Calculated properties

optB88-vdW//r2SCAN+rVV10 predicts that the reaction aniline → NHPh* + H* (by N-H scission) on amorphous InGaZnO4 with 6.9 OH per nm² (1.16 nm² cell) (remark: r2SCAN+rVV10 missed its lab check on barriers; one patch of a glass that a learned potential made; the slab has a lower form) has an activation barrier from the adsorbed state of 0.43 eV and an apparent barrier (transition state vs. separated reactants) of -0.74 eV.
r2SCAN+rVV10 gives ZrO2:Ga (6.25 cat%) in the monoclinic P21/c phase with compensating V_O on 1.56% of sites (epitaxial constraint: polar phase (111), biaxial strain +2%, orientation of lowest energy for this phase, 1 SQS, Zr30Ga2O63) a cell volume normalised by the number of cation sites of 33.74 Å³ and an average in-plane stress (positive = tensile, negative = compressive) of -2.0 GPa.